formula  symmetry  case  method  remark  smallest-magnitude principal component of A(⁸⁹Y) [MHz]  yttrium-89 principal hyperfine coupling of intermediate magnitude [MHz]  largest-magnitude principal component of A(⁸⁹Y) [MHz]
α-Al2O3  R-3c  Y on Al's site next to a vacancy of O, charge -1, spin 1/2, about C1 symmetry, nucleus: Y with 7 O at 2.12 to 2.99 Å, part of the defect and with the most spin  hybrid DFT (HSE06)  hardly checked against measurements for such a metal; the orbital term is left out, and may be large; the isotropic part lacks core polarization  6.73  -8.43  -26.3
cubic Y2O3  Ia-3  Al on Y's site next to a vacancy of O, charge -1, spin 1/2, on the Y site with 6 O at a mean 2.28 Å, about C1 symmetry, nucleus: Y with 5 O at 2.18 to 2.34 Å, 4.12 Å from the atom with the most spin  hybrid DFT (HSE06)  hardly checked against measurements for such a metal; the orbital term is left out, and may be large; the isotropic part lacks core polarization  -70.4  -71.1  -87.2
ordered Hf0.5Zr0.5O2  Pc  fluorine at the oxygen position adjacent to yttrium at the hafnium position, polar orthorhombic phase, Hf and Zr in alternate (001) planes, charge +1, spin 1/2, on the O site with 2 Hf and 1 Zr at a mean 2.11 Å, about C1 symmetry, nucleus: Y with 1 F at 2.20 Å and 6 O at 2.20 to 2.35 Å, part of the defect, 2.35 Å from the atom with the most spin  hybrid DFT (HSE06)  a lower, rearranged state exists; the isotropic part lacks core polarization  0.11  1.84  1.94